formula  symmetry  method  result
RbIrS2  R-3m  PET-OMAD-S (machine-learned potential)  volume 20.5 Å³/atom
HgZn2S3  R3m, rhombohedral  r²SCAN  hole mass (harmonic mean over directions) 0.415 m_e
MgV4AlC2  P-6m2  SOGGA  volume 12.3 Å³/atom
hafnium disulfide  Fd-3m, cubic  PBEsol  volume 22.2 Å³/atom